Simulation summary

Crystal & System & Method & Remark & Result \\
\hline
gas-phase reaction YCl2(OMe) → YCl2 + OMe & - & a collision-limit estimate on ωB97M(2)//PBE0-D3(BJ) & not checked against measurements & maximum possible log10 k∞ at 200 °C, k∞ in s⁻¹ -35.7; maximum possible log10 k∞ at 300 °C, k∞ in s⁻¹ -26.3; maximum possible log10 k∞ at 400 °C, k∞ in s⁻¹ -19.7 \\
gas-phase reaction Ti(iPr)(OMe)3 → Ti(OMe)3 + iPr & - & a collision-limit estimate on CCSD(T)//PBE0-D3(BJ) & not checked against measurements & maximum possible log10 k∞ at 200 °C, k∞ in s⁻¹ -4.1; maximum possible log10 k∞ at 300 °C, k∞ in s⁻¹ 0.1; maximum possible log10 k∞ at 400 °C, k∞ in s⁻¹ 3.1 \\
gas-phase reaction CuCp(CNMe) → CuCp + CNMe & CNMe: methyl isocyanide & a collision-limit estimate on CCSD(T)//PBE0-D3(BJ) & not checked against measurements & maximum possible log10 k∞ at 200 °C, k∞ in s⁻¹ -7.7; maximum possible log10 k∞ at 300 °C, k∞ in s⁻¹ -3.2; maximum possible log10 k∞ at 400 °C, k∞ in s⁻¹ -0.1 \\
gas-phase reaction WOCl4(AsH3) → WOCl4 + AsH3 & - & a collision-limit estimate on ωB97M-V//PBE0-D3(BJ) & not checked against measurements; at the collision or kT/h limit & maximum possible log10 k∞ at 200 °C, k∞ in s⁻¹ 13.0 \\
gas-phase reaction RhI3 → RhI2 + I & - & a collision-limit estimate on CCSD(T)//PBE0-D3(BJ) & not checked against measurements; a ground state's spin is unsure; a large T1 diagnostic; the program warned about an electronic state & maximum possible log10 k∞ at 200 °C, k∞ in s⁻¹ -4.2; maximum possible log10 k∞ at 300 °C, k∞ in s⁻¹ -0.6; maximum possible log10 k∞ at 400 °C, k∞ in s⁻¹ 1.9 \\
the gas-phase reaction [AlH2Me]2 → 2 AlH2Me & - & a collision-limit estimate on ωB97M(2)//PBE0-D3(BJ) & not checked against measurements & maximum possible log10 k∞ at 200 °C, k∞ in s⁻¹ 3.2; maximum possible log10 k∞ at 300 °C, k∞ in s⁻¹ 5.9; maximum possible log10 k∞ at 400 °C, k∞ in s⁻¹ 7.8 \\
gas-phase reaction Ru(CO)4(CNMe) → Ru(CO)4 + CNMe & CNMe: methyl isocyanide & a collision-limit estimate on CCSD(T)//PBE0-D3(BJ) & not checked against measurements & maximum possible log10 k∞ at 200 °C, k∞ in s⁻¹ 1.2; maximum possible log10 k∞ at 300 °C, k∞ in s⁻¹ 4.2; maximum possible log10 k∞ at 400 °C, k∞ in s⁻¹ 6.3 \\
the gas-phase reaction AlMeCl2 → AlMeCl + Cl & - & a collision-limit estimate on ωB97M(2)//PBE0-D3(BJ) & not checked against measurements & maximum possible log10 k∞ at 200 °C, k∞ in s⁻¹ -38.2; maximum possible log10 k∞ at 300 °C, k∞ in s⁻¹ -28.6; maximum possible log10 k∞ at 400 °C, k∞ in s⁻¹ -21.9 \\